Simulation summary

[PBE0-D3(BJ)] gas-phase reaction Sc(OMe)3 + H2O → Sc(OH)(OMe)2 + MeOH (remark: not checked against measurements): reaction entropy at 298 K and 1 bar = 23 J/(mol K)
[ωB97X-D3(BJ)] gas-phase abstraction from MoOCl4 by GeH3 to form MoOCl3 and GeH3Cl: reaction entropy at 298 K and 1 bar = 30.0 J/(mol K), zero-point contribution to the reaction enthalpy = 6.5 kJ/mol
[PBE0-D3(BJ)] the gas-phase reaction Rh(Me-amd)(CO)2 + NH3 → Rh(NH2)(CO)2 + HMe-amd, Me-amd: N,N'-dimethylacetamidinato (remark: not checked against measurements): reaction entropy at 298 K and 1 bar = 39 J/(mol K)
[ωB97X-D3(BJ)] gas-phase ligand exchange Rh(Me-amd)(CO)2 + SiH2Cl2 → RhCl(CO)2 + SiH2ClN(C(CH3)(NCH3))(CH3), Me-amd: N,N'-dimethylacetamidinate: reaction entropy at 298 K and 1 bar = 19.9 J/(mol K), zero-point contribution to the reaction enthalpy = 0.7 kJ/mol
[ωB97X-D3(BJ)] gas-phase ligand exchange NiCl2 + SiH3N(CH3)2 → Ni(N(CH3)2)Cl + SiH3Cl: reaction entropy at 298 K and 1 bar = 5.5 J/(mol K), zero-point contribution to the reaction enthalpy = -2.6 kJ/mol
[ωB97X-D3(BJ)] gas-phase CH3OH activation by IrCl3 through oxidative addition to yield IrH(CH3O)Cl3: reaction entropy at 298 K and 1 bar = -164.8 J/(mol K), zero-point contribution to the reaction enthalpy = -2.4 kJ/mol
[ωB97X-D3(BJ)] homogeneous gas-phase protolytic reaction between Al(C2H5)2(NH2) and NH3 producing Al(C2H5)(NH2)2 and C2H6: reaction entropy at 298 K and 1 bar = 10.1 J/(mol K), zero-point contribution to the reaction enthalpy = 3.0 kJ/mol
[ωB97X-D3(BJ)] VOCl3 + SiH(CH3)3 → VH(O)Cl2 + SiCl(CH3)3 (gas-phase ligand exchange): reaction entropy at 298 K and 1 bar = 14.0 J/(mol K), zero-point contribution to the reaction enthalpy = -3.2 kJ/mol
[ωB97X-D3(BJ)] the gas-phase ligand exchange AlH(CH3)2 + BBr3 → AlH(CH3)Br + BBr2CH3: reaction entropy at 298 K and 1 bar = 10.4 J/(mol K), zero-point contribution to the reaction enthalpy = 5.9 kJ/mol
[ωB97X-D3(BJ)] the gas-phase protolysis V(N(CH3)2)4 + N2H4 → V(N(CH3)2)3(NH2NH) + HN(CH3)2: reaction entropy at 298 K and 1 bar = 12.0 J/(mol K), zero-point contribution to the reaction enthalpy = 2.5 kJ/mol
[ωB97X-D3(BJ)] InCp + CH3SH → In(CH3S) + CpH (gas phase): reaction entropy at 298 K and 1 bar = 22.3 J/(mol K), zero-point contribution to the reaction enthalpy = 5.4 kJ/mol
[ωB97X-D3(BJ)] gas-phase ligand exchange Ru(acac)2(CO)2 + SiH2I2 → Ru(acac)I(CO)2 + SiH2IOC(CH3)(CHC(CH3)(O)), acac: acetylacetonate: reaction entropy at 298 K and 1 bar = 21.5 J/(mol K), zero-point contribution to the reaction enthalpy = 1.1 kJ/mol